First-principles data

Task: estimate the r2SCAN+rVV10 result for GaMe3 adsorbed on 4H-SiC(0001), with one H on each top Si atom (coverage 1.02 per nm², intact).
Answer: nearest nonbonded approach of adsorbate Ga to surface H 2.48 Å

Task: estimate the rev-vdW-DF2 result for the band of the antisymmetric C-H stretch of CH3 bonded to N (the higher in wavenumber of 2 such; one mode per cell) at the reacting site before the step O-H* + O-SiMe2(NMe2)* → (O)2SiMe2* + HNMe2 (earlier: SiMe2(NMe2)2 binds at O-H and loses NMe2 as HNMe2) on amorphous SiO<sub>2</sub> slab bearing 4.1 OH per square nanometer of surface (1.5 nm² cell) (remark: not checked against measurements; one small patch, and a learned potential made the glass).
Answer: IR band intensity per simulation cell (electric field along the surface normal) 1.3 km/mol

Q: What does r2SCAN + Landauer transport give for Mn at a (11-21)[1-100] STGB in hcp Ru (substituting for Ru, 1.19 solute atoms per nm²) (remark: this method missed its lab check on pure metals' clean boundaries; the functionals differ widely on the added resistance; what a magnetic solute adds depends strongly on the functional; may not be converged)?
A: The excess specific resistance relative to the clean boundary is 0.053 fΩ m², the specific resistance is 0.449 fΩ m², the ⟨R⟩, average electron reflection probability is 41.3 % and the areal Landauer conductance is 0.9197 ×10¹⁵ S/m².

Task: estimate the r²SCAN result for a Ti<sub>B</sub> center in cubic BAs (charge +1) (remark: such values missed their lab check).
Answer: mean initial-state As 3d binding energy shift of 3 atoms at 2.3 Å from the defect centre, relative to the pristine crystal 0.13 eV, initial-state chemical shift of the arsenic 3d binding energy for one atom 2.8 Å from the centre of the defect, referenced to the perfect lattice -0.04 eV, mean initial-state As 3d binding energy shift of 3 atoms at 3.2 Å from the defect centre, relative to the pristine crystal 0.62 eV and mean initial-state As 3d binding energy shift of 2 atoms at 4.7 Å from the defect centre, relative to the pristine crystal 0.44 eV